First-principles data

Calculations on an O atom (bonded to 1 In, 1 Ga and 2 Zn; to 1 In, 1 Ga and 1 Zn without the defect; 3.08 Å from the defect) at an O vacancy holding two H (charge 0; as two H on metals; the missing O was bonded to 2 In, 1 Ga and 1 Zn; nearest metals Zn at 1.9 Å, In at 2.2 Å, Ga at 2.3 Å, In at 2.6 Å and Zn at 3.1 Å) in amorphous In-Ga-Zn-O (In:Ga:Zn = 2:1:2) with HSE06 on r2SCAN geometries (remark: such values missed their lab check; a learned potential made the glass; includes a lasting rearrangement of the glass) yield a quadrupole coupling C_Q of ¹⁷O of 3.40 MHz.